Relaxed structures from a DFT study of W on Al's site at the 1/2⟨110⟩ 60° dislocation in Al (Fm-3m)

They can include metastable forms and reference structures, such as a clean host or a free molecule. Learned potentials proposed many of the starting structures, and made any amorphous part.

The defect in the dipole's cell (Al629W), relaxed in PBEsol with the first 423 atoms held:
630
Lattice="43.3893 0 -0.7098 1.2841 27.7781 0.7352 0 0 8.5178" pbc="T T T"
Al 20.826 1.059 -0.305
Al 42.283 10.453 -0.291
Al 39.009 12.646 -0.262
Al 27.617 3.15 -0.191
Al 22.583 3.271 -0.233
Al 24.313 5.518 -0.17
Al 40.767 8.048 -0.192
Al 37.442 10.248 -0.186
Al 36.067 0.99 -0.058
Al 32.639 3.179 -0.118
Al 37.671 3.33 -0.068
Al 29.294 5.449 -0.14
Al 34.268 5.519 -0.109
Al 39.254 5.678 -0.104
Al 26.018 7.792 -0.125
Al 30.944 7.769 -0.119
Al 21.109 7.94 -0.125
Al 35.867 7.873 -0.133
Al 41.154 1.187 -0.003
Al 42.734 3.523 -0.03
Al 2.209 8.272 0.344
Al 3.698 10.674 0.251
Al 0.896 5.864 0.652
Al 2.873 1.386 0.794
Al 4.491 3.717 0.83
Al 44.328 24.488 0.819
Al 40.845 26.63 0.753
Al 41.233 19.77 0.943
Al 42.745 22.14 0.854
Al 8.019 1.49 0.991
Al 42.991 15.171 1.014
Al 18.273 1.177 1.109
Al 13.153 1.408 1.09
Al 9.747 3.768 1.118
Al 6.125 5.994 1.135
Al 41.42 12.756 1.096
Al 25.104 3.194 1.203
Al 20.053 3.373 1.179
Al 14.944 3.61 1.175
Al 21.814 5.596 1.242
Al 43.195 8.152 1.166
Al 39.868 10.345 1.187
Al 30.129 3.143 1.265
Al 35.153 3.246 1.332
Al 26.805 5.466 1.262
Al 31.78 5.468 1.298
Al 36.758 5.592 1.316
Al 16.768 5.804 1.251
Al 41.759 5.77 1.322
Al 11.492 6.012 1.274
Al 28.48 7.762 1.299
Al 33.406 7.808 1.298
Al 23.559 7.853 1.292
Al 18.676 8.045 1.302
Al 38.322 7.954 1.264
Al 13.914 8.303 1.338
Al 38.609 1.086 1.392
Al 40.196 3.424 1.367
Al 9.278 8.399 1.398
Al 20.391 10.314 1.353
Al 15.6 10.571 1.396
Al 17.28 12.84 1.433
Al 10.841 10.766 1.463
Al 12.485 13.056 1.479
Al 14.131 15.335 1.505
Al 9.285 15.421 1.545
Al 15.8 17.611 1.541
Al 2.543 26.828 1.519
Al 4.59 8.361 1.597
Al 6.091 10.733 1.584
Al 7.673 13.087 1.55
Al 4.438 15.35 1.617
Al 1.169 17.57 1.647
Al 6.042 17.709 1.586
Al 10.927 17.733 1.557
Al 2.744 19.945 1.594
Al 17.502 19.881 1.586
Al 12.593 20.028 1.586
Al 7.667 20.05 1.58
Al 4.342 22.299 1.57
Al 14.298 22.302 1.631
Al 9.317 22.37 1.6
Al 5.97 24.639 1.578
Al 7.621 26.969 1.622
Al 2.851 12.971 1.67
Al 16.026 24.549 1.694
Al 10.992 24.67 1.651
Al 12.698 26.944 1.728
Al 1.298 10.569 1.763
Al 17.784 26.762 1.766
Al 1.9 3.621 2.147
Al 38.295 26.529 2.14
Al 0.314 1.288 2.159
Al 3.465 5.945 2.217
Al 41.802 24.394 2.223
Al 43.389 26.731 2.198
Al 5.437 1.463 2.298
Al 43.678 19.864 2.326
Al 7.12 3.751 2.441
Al 43.83 12.869 2.449
Al 42.132 17.473 2.403
Al 20.826 1.059 2.534
Al 15.714 1.298 2.523
Al 10.59 1.477 2.476
Al 42.283 10.453 2.548
Al 40.58 15.061 2.495
Al 27.617 3.15 2.649
Al 22.583 3.271 2.606
Al 17.508 3.488 2.596
Al 12.357 3.721 2.583
Al 40.767 8.048 2.648
Al 39.009 12.646 2.577
Al 32.639 3.179 2.722
Al 29.294 5.449 2.7
Al 24.312 5.518 2.669
Al 34.268 5.519 2.73
Al 19.304 5.694 2.663
Al 39.254 5.678 2.736
Al 14.176 5.92 2.684
Al 8.78 6.023 2.666
Al 26.018 7.792 2.714
Al 30.943 7.769 2.72
Al 21.109 7.94 2.714
Al 35.867 7.873 2.706
Al 16.274 8.166 2.736
Al 37.442 10.248 2.653
Al 36.067 0.99 2.781
Al 41.154 1.187 2.837
Al 37.671 3.33 2.771
Al 42.734 3.523 2.809
Al 11.592 8.408 2.785
Al 17.988 10.436 2.791
Al 13.221 10.698 2.846
Al 19.672 12.708 2.832
Al 6.946 8.365 2.88
Al 8.466 10.761 2.934
Al 14.886 12.964 2.875
Al 10.078 13.096 2.929
Al 16.541 15.235 2.907
Al 11.711 15.399 2.942
Al 5.264 13.044 3.023
Al 6.861 15.402 2.995
Al 3.602 17.651 3.031
Al 8.484 17.739 2.988
Al 13.367 17.689 2.969
Al 5.204 20.01 3.003
Al 15.051 19.967 3.008
Al 10.131 20.057 3.002
Al 1.852 22.226 2.984
Al 6.83 22.35 3.002
Al 11.806 22.353 3.037
Al 3.457 24.572 2.968
Al 8.481 24.676 3.034
Al 5.082 26.911 2.983
Al 3.698 10.674 3.091
Al 2.017 15.271 3.087
Al 16.796 22.224 3.058
Al 18.557 24.448 3.121
Al 13.506 24.626 3.097
Al 10.161 26.978 3.105
Al 2.209 8.272 3.184
Al 20.337 26.644 3.191
Al 15.237 26.868 3.173
Al 0.896 5.864 3.491
Al 2.873 1.386 3.633
Al 40.845 26.63 3.592
Al 4.491 3.717 3.669
Al 42.745 22.14 3.694
Al 44.328 24.488 3.658
Al 8.019 1.49 3.83
Al 41.233 19.77 3.782
Al 18.273 1.177 3.948
Al 13.153 1.408 3.929
Al 41.42 12.756 3.935
Al 42.991 15.171 3.853
Al 25.104 3.194 4.042
Al 20.053 3.373 4.018
Al 14.944 3.61 4.014
Al 9.747 3.768 3.958
Al 6.125 5.994 3.974
Al 43.195 8.152 4.005
Al 39.868 10.345 4.027
Al 30.129 3.143 4.105
Al 26.805 5.466 4.102
Al 31.78 5.468 4.137
Al 21.814 5.596 4.082
Al 16.768 5.804 4.09
Al 11.492 6.012 4.114
Al 28.48 7.762 4.138
Al 33.406 7.808 4.137
Al 23.559 7.853 4.131
Al 18.676 8.045 4.142
Al 38.322 7.954 4.104
Al 38.609 1.086 4.231
Al 35.153 3.246 4.171
Al 40.196 3.424 4.206
Al 36.758 5.592 4.155
Al 41.759 5.77 4.161
Al 13.914 8.303 4.177
Al 9.278 8.399 4.238
Al 20.391 10.314 4.192
Al 15.6 10.571 4.235
Al 10.841 10.766 4.302
Al 17.28 12.84 4.272
Al 12.485 13.056 4.318
Al 14.131 15.335 4.344
Al 4.59 8.361 4.436
Al 6.091 10.733 4.423
Al 7.673 13.087 4.389
Al 9.285 15.421 4.384
Al 15.8 17.611 4.38
Al 6.042 17.709 4.425
Al 10.927 17.733 4.397
Al 2.744 19.945 4.433
Al 17.502 19.881 4.426
Al 12.593 20.028 4.425
Al 7.667 20.05 4.419
Al 4.342 22.299 4.409
Al 9.317 22.37 4.44
Al 5.97 24.639 4.417
Al 2.543 26.828 4.358
Al 2.851 12.971 4.509
Al 4.438 15.35 4.456
Al 1.169 17.57 4.487
Al 14.298 22.302 4.47
Al 16.026 24.549 4.533
Al 10.992 24.67 4.49
Al 7.621 26.969 4.461
Al 1.298 10.569 4.602
Al 17.784 26.762 4.605
Al 12.698 26.944 4.567
Al 0.314 1.288 4.998
Al 1.9 3.621 4.986
Al 38.295 26.529 4.98
Al 43.389 26.731 5.037
Al 5.437 1.463 5.137
Al 3.465 5.945 5.056
Al 41.802 24.394 5.062
Al 42.132 17.473 5.243
Al 43.678 19.864 5.165
Al 10.59 1.477 5.316
Al 7.12 3.751 5.281
Al 43.83 12.869 5.289
Al 40.58 15.061 5.334
Al 20.826 1.059 5.374
Al 15.714 1.298 5.362
Al 22.583 3.271 5.445
Al 17.508 3.488 5.436
Al 12.357 3.721 5.422
Al 42.283 10.453 5.387
Al 39.009 12.646 5.417
Al 27.617 3.15 5.488
Al 29.294 5.449 5.539
Al 24.312 5.518 5.508
Al 19.304 5.694 5.502
Al 14.176 5.92 5.523
Al 8.78 6.023 5.506
Al 35.867 7.873 5.545
Al 40.767 8.048 5.487
Al 37.442 10.248 5.493
Al 36.067 0.99 5.62
Al 32.639 3.179 5.561
Al 37.671 3.33 5.61
Al 42.734 3.523 5.648
Al 34.268 5.519 5.57
Al 39.254 5.678 5.575
Al 26.018 7.792 5.553
Al 30.944 7.769 5.56
Al 21.109 7.94 5.553
Al 16.274 8.166 5.576
Al 11.592 8.408 5.624
Al 17.988 10.436 5.63
Al 41.154 1.187 5.676
Al 6.946 8.365 5.72
Al 13.221 10.698 5.685
Al 19.672 12.708 5.671
Al 14.886 12.964 5.714
Al 16.541 15.235 5.746
Al 8.466 10.761 5.773
Al 10.078 13.096 5.768
Al 6.861 15.402 5.835
Al 11.711 15.399 5.781
Al 8.484 17.739 5.827
Al 13.367 17.689 5.809
Al 5.204 20.01 5.842
Al 15.051 19.967 5.847
Al 10.131 20.057 5.841
Al 1.852 22.226 5.823
Al 6.83 22.35 5.841
Al 3.457 24.572 5.807
Al 5.082 26.911 5.823
Al 3.698 10.674 5.93
Al 5.264 13.044 5.863
Al 2.017 15.271 5.926
Al 3.602 17.651 5.871
Al 16.796 22.224 5.897
Al 11.806 22.353 5.877
Al 13.506 24.626 5.936
Al 8.481 24.676 5.873
Al 10.161 26.978 5.945
Al 2.209 8.272 6.023
Al 18.557 24.448 5.96
Al 20.337 26.644 6.031
Al 15.237 26.868 6.012
Al 0.896 5.864 6.33
Al 40.845 26.63 6.432
Al 2.873 1.386 6.472
Al 4.491 3.717 6.508
Al 42.745 22.14 6.533
Al 44.328 24.488 6.497
Al 41.233 19.77 6.622
Al 8.019 1.49 6.669
Al 42.991 15.171 6.692
Al 18.273 1.177 6.787
Al 13.153 1.408 6.769
Al 9.747 3.768 6.797
Al 6.125 5.994 6.814
Al 43.195 8.152 6.845
Al 41.42 12.756 6.775
Al 30.129 3.143 6.944
Al 25.104 3.194 6.882
Al 20.053 3.373 6.858
Al 14.944 3.61 6.853
Al 26.805 5.466 6.941
Al 21.814 5.596 6.921
Al 16.768 5.804 6.929
Al 38.322 7.954 6.943
Al 39.868 10.345 6.866
Al 35.153 3.246 7.01
Al 40.196 3.424 7.046
Al 31.78 5.468 6.976
Al 36.758 5.592 6.995
Al 41.759 5.77 7
Al 11.493 6.012 6.953
Al 28.48 7.762 6.977
Al 33.406 7.808 6.976
Al 23.559 7.853 6.971
Al 18.676 8.045 6.981
Al 13.914 8.303 7.016
Al 20.391 10.314 7.032
Al 38.609 1.086 7.071
Al 9.278 8.399 7.077
Al 15.6 10.571 7.074
Al 10.841 10.766 7.142
Al 17.28 12.84 7.112
Al 7.673 13.087 7.228
Al 12.485 13.056 7.157
Al 14.131 15.335 7.183
Al 9.285 15.421 7.223
Al 15.8 17.611 7.219
Al 10.927 17.733 7.236
Al 4.342 22.299 7.248
Al 2.543 26.828 7.197
Al 4.59 8.361 7.275
Al 6.091 10.733 7.262
Al 2.851 12.971 7.348
Al 4.438 15.35 7.295
Al 1.169 17.57 7.326
Al 6.042 17.709 7.265
Al 2.744 19.945 7.273
Al 17.502 19.881 7.265
Al 12.593 20.028 7.264
Al 7.667 20.05 7.258
Al 14.298 22.302 7.31
Al 9.317 22.37 7.279
Al 5.97 24.639 7.256
Al 10.992 24.67 7.33
Al 7.621 26.969 7.301
Al 1.298 10.569 7.442
Al 16.026 24.549 7.372
Al 17.784 26.762 7.445
Al 12.698 26.944 7.406
Al 0.314 1.288 7.838
Al 1.9 3.621 7.826
Al 38.295 26.529 7.819
Al 3.465 5.945 7.895
Al 41.802 24.394 7.901
Al 43.389 26.731 7.876
Al 5.437 1.463 7.977
Al 43.678 19.864 8.005
Al 7.12 3.751 8.12
Al 43.83 12.869 8.128
Al 42.132 17.473 8.082
Al 15.714 1.298 8.202
Al 10.59 1.477 8.155
Al 40.58 15.061 8.174
Al 17.508 3.488 8.275
Al 12.357 3.721 8.262
Al 19.304 5.694 8.341
Al 8.78 6.023 8.345
Al 14.176 5.92 8.362
Al 16.274 8.166 8.415
Al 11.592 8.408 8.464
Al 17.988 10.436 8.47
Al 13.221 10.698 8.524
Al 19.672 12.708 8.511
Al 6.946 8.365 8.559
Al 8.466 10.761 8.613
Al 14.886 12.964 8.553
Al 10.078 13.096 8.607
Al 16.541 15.235 8.586
Al 11.711 15.399 8.621
Al 13.367 17.689 8.648
Al 3.457 24.572 8.647
Al 5.264 13.044 8.702
Al 6.861 15.402 8.674
Al 3.602 17.651 8.71
Al 8.484 17.739 8.667
Al 5.204 20.01 8.681
Al 15.051 19.967 8.687
Al 10.131 20.057 8.68
Al 1.852 22.226 8.663
Al 16.796 22.224 8.737
Al 6.83 22.35 8.681
Al 11.806 22.353 8.716
Al 8.481 24.676 8.713
Al 5.082 26.911 8.662
Al 2.017 15.271 8.766
Al 18.557 24.448 8.8
Al 13.506 24.626 8.776
Al 10.161 26.978 8.784
Al 20.337 26.644 8.87
Al 15.237 26.868 8.852
Al 25.918 0.87 -0.269
Al 30.987 0.845 -0.158
Al 34.171 12.47 -0.153
Al 27.689 10.088 -0.096
Al 32.569 10.109 -0.124
Al 22.813 10.212 -0.079
Al 29.329 12.431 -0.081
Al 30.938 14.78 -0.084
Al 24.486 12.493 -0.041
Al 26.134 14.77 -0.013
Al 27.783 17.132 0.011
W 29.309 19.469 0.062
Al 27.318 21.732 0.161
Al 32.596 21.848 0.312
Al 28.885 24.047 0.335
Al 23.678 24.202 0.283
Al 25.461 26.408 0.363
Al 30.597 26.31 0.46
Al 34.145 24.109 0.663
Al 35.744 26.437 0.678
Al 37.72 21.954 0.829
Al 39.264 24.296 0.784
Al 39.715 17.367 1.04
Al 23.377 0.951 1.125
Al 38.173 14.95 1.141
Al 36.389 19.554 1.108
Al 28.45 0.836 1.191
Al 36.593 12.546 1.214
Al 34.927 17.133 1.206
Al 33.522 0.905 1.322
Al 25.249 10.137 1.331
Al 30.126 10.083 1.31
Al 35.007 10.169 1.27
Al 31.744 12.426 1.305
Al 33.358 14.77 1.278
Al 30.137 17.141 1.348
Al 26.913 12.428 1.359
Al 22.072 12.59 1.395
Al 28.542 14.778 1.37
Al 23.725 14.862 1.426
Al 31.657 19.466 1.361
Al 18.938 15.113 1.469
Al 25.403 17.126 1.461
Al 20.629 17.387 1.509
Al 27.034 19.387 1.506
Al 22.35 19.661 1.564
Al 29.854 21.741 1.573
Al 24.436 21.895 1.608
Al 19.305 22.127 1.637
Al 26.261 24.087 1.702
Al 21.099 24.338 1.7
Al 31.483 24.044 1.826
Al 28.023 26.33 1.816
Al 22.894 26.523 1.771
Al 33.166 26.347 2.014
Al 35.151 21.863 2.149
Al 36.703 24.195 2.168
Al 40.246 22.049 2.273
Al 38.803 19.666 2.42
Al 37.31 17.253 2.54
Al 25.916 0.873 2.571
Al 35.763 14.845 2.631
Al 30.985 0.843 2.683
Al 27.686 10.087 2.745
Al 32.566 10.115 2.715
Al 34.166 12.472 2.688
Al 30.937 14.747 2.746
Al 32.493 17.101 2.709
Al 33.995 19.448 2.68
Al 22.812 10.21 2.761
Al 29.328 12.404 2.752
Al 24.482 12.484 2.795
Al 26.122 14.752 2.826
Al 29.33 19.381 2.826
Al 21.331 14.984 2.869
Al 27.752 17.017 2.867
Al 23.014 17.259 2.905
Al 18.222 17.508 2.947
Al 24.716 19.529 2.967
Al 19.936 19.778 2.997
Al 27.025 21.799 3.012
Al 21.837 22.021 3.042
Al 32.442 21.794 3.124
Al 23.662 24.214 3.119
Al 28.842 24.016 3.165
Al 25.459 26.41 3.199
Al 30.583 26.316 3.298
Al 34.106 24.077 3.499
Al 35.728 26.425 3.519
Al 39.266 24.298 3.622
Al 37.724 21.953 3.664
Al 39.719 17.365 3.881
Al 36.388 19.55 3.942
Al 28.451 0.837 4.032
Al 23.378 0.949 3.967
Al 38.171 14.95 3.979
Al 34.897 17.145 4.04
Al 35.007 10.169 4.109
Al 31.746 12.433 4.146
Al 36.593 12.547 4.052
Al 33.342 14.789 4.116
Al 33.522 0.902 4.162
Al 25.246 10.132 4.172
Al 30.127 10.088 4.154
Al 26.906 12.42 4.2
Al 22.072 12.588 4.234
Al 28.539 14.71 4.22
Al 30.118 17.091 4.225
Al 23.722 14.86 4.27
Al 18.942 15.112 4.309
Al 25.378 17.118 4.3
Al 27.072 19.389 4.335
Al 31.614 19.454 4.267
Al 20.625 17.385 4.35
Al 22.342 19.658 4.402
Al 29.757 21.73 4.413
Al 24.402 21.904 4.448
Al 19.303 22.126 4.477
Al 26.247 24.105 4.547
Al 21.102 24.334 4.541
Al 22.898 26.523 4.612
Al 31.449 24.032 4.658
Al 28.024 26.332 4.657
Al 33.156 26.33 4.852
Al 35.167 21.862 4.988
Al 36.713 24.197 5.006
Al 40.244 22.046 5.111
Al 38.802 19.663 5.258
Al 25.916 0.873 5.412
Al 37.308 17.252 5.37
Al 30.984 0.84 5.521
Al 34.169 12.471 5.521
Al 35.758 14.847 5.469
Al 34 19.448 5.511
Al 27.686 10.085 5.584
Al 32.566 10.113 5.556
Al 22.812 10.211 5.6
Al 29.328 12.398 5.603
Al 24.483 12.487 5.64
Al 30.94 14.744 5.596
Al 32.482 17.11 5.578
Al 26.123 14.754 5.668
Al 21.332 14.984 5.711
Al 27.757 17.026 5.668
Al 23.015 17.259 5.749
Al 18.221 17.508 5.788
Al 29.311 19.428 5.803
Al 24.719 19.53 5.792
Al 19.936 19.777 5.838
Al 27.026 21.795 5.822
Al 21.838 22.022 5.891
Al 32.466 21.802 5.953
Al 28.84 23.996 6.009
Al 23.665 24.211 5.964
Al 30.576 26.299 6.14
Al 25.462 26.401 6.052
Al 34.11 24.068 6.341
Al 35.731 26.425 6.355
Al 37.73 21.952 6.499
Al 39.269 24.296 6.463
Al 39.715 17.367 6.718
Al 23.376 0.95 6.805
Al 38.172 14.95 6.818
Al 36.393 19.548 6.777
Al 28.448 0.828 6.871
Al 35.008 10.167 6.948
Al 36.593 12.545 6.892
Al 34.918 17.138 6.872
Al 33.522 0.901 7
Al 25.25 10.137 7.01
Al 30.127 10.08 6.995
Al 26.913 12.426 7.042
Al 31.746 12.422 6.99
Al 33.355 14.769 6.953
Al 22.073 12.589 7.073
Al 28.543 14.772 7.064
Al 23.726 14.863 7.113
Al 18.939 15.112 7.148
Al 25.407 17.128 7.135
Al 30.128 17.154 7.105
Al 31.637 19.487 7.147
Al 20.628 17.388 7.191
Al 27.03 19.407 7.187
Al 22.352 19.659 7.238
Al 29.866 21.753 7.265
Al 24.443 21.893 7.295
Al 19.306 22.127 7.317
Al 26.276 24.056 7.404
Al 21.1 24.338 7.381
Al 31.475 24.024 7.511
Al 28.021 26.317 7.492
Al 22.896 26.521 7.452
Al 33.167 26.338 7.685
Al 35.215 21.868 7.823
Al 36.718 24.203 7.844
Al 40.243 22.049 7.953
Al 38.802 19.667 8.096
Al 37.31 17.251 8.213
Al 35.772 14.841 8.308
Al 32.556 17.061 8.388
Al 34.02 19.441 8.351
Al 21.332 14.987 8.549
Al 23.027 17.258 8.585
Al 18.221 17.507 8.627
Al 24.704 19.524 8.642
Al 19.939 19.776 8.677
Al 21.833 22.022 8.727
